First-principles data

We ran PBEsol on BaSr5SO3Te2 (Cm) and found that its volume is 25.4 Å³ per atom.